trigonal TaWMo2C4 (P3m1), (11-20) facet, 7.3-Å-thick slab by DFT (LDA) -> workfunction 4.60 eV
tetragonal SrAu2Al2 (P4/nmm), (100) facet, 8.9-Å-thick slab by WC -> workfunction 3.39 eV
Ga8Te3Se5, As substituting for Se (site 1 of 5) in a sheet, 20% As by mBEEF (remark: doubtful) -> workfunction 5.64 eV
rhombohedral CoNiCu3 (R3m), (11-20) facet, 3.7-Å-thick slab by AM05 -> workfunction 4.29 eV
orthorhombic Ca3Zn (Pnma), (010) facet, 14.9-Å-thick slab by DFT (r2SCAN) -> workfunction 2.65 eV
NbRh2Al, thin (110)-oriented layer, approximately 8 Å thick by optB88-vdW -> workfunction 4.84 eV
tetragonal Co8Al (I4/mmm), (100) facet, 11.1-Å-thick slab by r²SCAN+rVV10 -> workfunction 4.56 eV
VMo3Ga2C2 (P3m1), (11-20) surface, 4.5 Å film by hybrid DFT (HSE06) -> workfunction 4.02 eV
tetragonal Pt3In (I4/mmm), (100) facet, 6.1-Å-thick slab by DFT (PBEsol) -> workfunction 5.12 eV
monoclinic Ti3V2N4 (C2/m), (001) facet, 18.6-Å-thick slab by DFT (r2SCAN) -> workfunction 3.85 eV
tetragonal Y2Pt2Bi (P4/mbm), (100) facet, 3.9-Å-thick slab by AM05 (remark: doubtful) -> workfunction 3.96 eV
tetragonal URu2Si2 (I4/mmm), (100) facet, 4.1-Å-thick slab by DFT (r2SCAN) (remark: not the ground state; doubtful: this method may have relaxed the cell to another structure than the given one) -> workfunction 4.63 eV
rhombohedral Mg8LaSb6 (R-3), (10-11) facet, 13.3-Å-thick slab by DFT (PBEsol) -> workfunction 3.83 eV
Au2Zn2Al, (010) film, about 14 Å thick (on the ordered crystal's own axes), with Cu for the outermost Au by hybrid DFT (HSE06) (remark: doubtful: the cells may differ in a second way, such as a distortion that only some of them made, so their differences needn't come from the stated change) -> workfunction 4.38 eV
orthorhombic PuI3 (Cmcm), 2D sheet, 1-layer by rVV10 (remark: doubtful) -> workfunction 5.48 eV
orthorhombic LaBi2Sb2 (Cmcm), (100) facet, 9.0-Å-thick slab by HISS -> workfunction 3.95 eV
Hf4TiC5, (100) film, about 7 Å thick ({310} on the underlying cubic axes), with Si for the outermost C by HSEsol+SOC -> workfunction 3.82 eV
orthorhombic V2MoGe6 (C222), (001) facet, 6.6-Å-thick slab by DFT (PBEsol) -> workfunction 4.33 eV
rhombohedral CaSn2Bi2 (R-3m), (10-11) facet, 11.6-Å-thick slab by DFT (r2SCAN) -> workfunction 4.32 eV
tetragonal Rh5Pt2 (I4/mmm), (001) facet, 13.4-Å-thick slab by DFT (PBEsol) -> workfunction 5.66 eV
orthorhombic Ti3S (Cmcm), (010) facet, 9.2-Å-thick slab by hybrid DFT (HSE06) -> workfunction 4.06 eV
orthorhombic TiW2NbO8 (Cmm2), (010) facet, 10.3-Å-thick slab by hybrid DFT (HSE06) -> workfunction 3.95 eV
rhombohedral ZnSn2Bi (R3m), (11-20) facet, 8.7-Å-thick slab by DFT (r2SCAN) -> workfunction 4.14 eV
ScAgGa, (100) film, about 9 Å thick ({11-20} on the underlying hexagonal axes), with Au for the outermost Ag by DFT (PBEsol) -> workfunction 4.50 eV